layer of atomic O on the Si-terminated MnP-type RhSi(011) surface, b shortest, c longest axis, O at 10.1 atoms/nm²
functional: rev-vdW-DF2
remark: this method missed its lab check on pure metals; the layer reconstructs the surface, and other reconstructions may be lower; metastable, as a structure with a displaced host atom lies over 1 eV lower
mean E_ads per O from H2O(g) with release of H2(g), negative for exothermic adsorption: -0.23 eV

decomposition of Si2H6* to SiH3SiH2* + H* on Ni/Si-terminated NiSi(111) preloaded with 1.9 (EtCp)/nm², surface cell area 1.54 nm²
functional: rev-vdW-DF2
breaking Si-H bond distance at the TS: 1.91 angstrom
modulus of the imaginary harmonic frequency of the transition structure on a rigid slab: 127 cm-1
net adsorbate charge at the transition state from Bader analysis: -0.43 e
ZPE difference between transition state and initial state: -0.08 eV

As on Si's site near the interface of pseudomorphic Si0.75Ge0.25 on Si(001), 2.1 Å into the Si0.75Ge0.25 from interface 1, at a site bonded to 4 Si, Fermi level at the VBM of Si0.75Ge0.25, against grey As and Si
functional: DFT-r2SCAN
remark: one site in one model; not checked against measurements
formation energy of the +1 charge state: 0.01 eV

zinc-blende ZnS(110), with one H2S for each top Zn, a third of them split into SH and H, band of the scissor of SH2 bonded to Zn (3 modes per cell) at the reacting site after the step S-H* + MoO2Cl2 → S-MoO2Cl* + HCl, 1.2 nm² cell
functional: r²SCAN+rVV10
remark: the product may have lower forms
intensity-weighted centroid of the harmonic frequencies: 1156 cm-1
ω_harm (D in place of H): 829 cm-1